DFT results

tetragonal MnNi6Ge (P4/mmm)
functional: DFT (r2SCAN)
interband ε2 (3 eV): 13
interband ε2 (5 eV): 7.5